Simulation summary

According to r2SCAN+rVV10, the band of the O-H stretch of OH bonded to Si (2 modes per cell) at the reacting site before the step O-H* + SiH2I2 → O-SiH2I* + HI on OH-terminated amorphous SiO2 (4.1 OH nm⁻²) (supercell cross-section 1.5 nm²) (remark: not checked against measurements; one small patch, and a learned potential made the glass) has an infrared intensity (per cell, field normal to the surface) of 65 km/mol.